DFT results

With HSE06 on r²SCAN geometries, we obtain for an O atom (bonded to 1 Ga and 2 Zn; 3.51 Å from the defect) at an O vacancy (charge +2; the missing O was bonded to 2 In and 1 Zn; nearest metals Zn at 2.8 Å, In at 2.9 Å, Zn at 3.2 Å, In at 3.3 Å and Ga at 3.6 Å) in amorphous InGaZnO4 of low density (5.53 g/cm³) (remark: such values missed their lab check; a learned potential made the glass) a ¹⁷O C_Q of 5.54 MHz.